First-principles data

According to LDA, HfSSe (P-3m1) (P-3m1-type order, 12% pairs of dissimilar atoms) has a computed electronic band gap of 0.23 eV.

At the PET-OMAD-S (machine-learned potential) level, In$_2$AlPSb$_2$ (P3m1) shows an E$_{form}$ of -0.10 eV per atom.